{"formula": "orthorhombic Cu2WS2Se2", "sg": "Fmm2", "case": "atomically thin sheet, thickness of 2 layers", "xc": "PET-MAD-S 1.6+D3(BJ) (machine-learned potential)", "cleavage energy [J/m2]": 0.40}
{"formula": "rhombohedral BiSbSeTe2", "sg": "R3m", "case": "atomically thin sheet, thickness of 2 layers", "xc": "PBE+D3(BJ)", "cleavage energy [J/m2]": 0.47}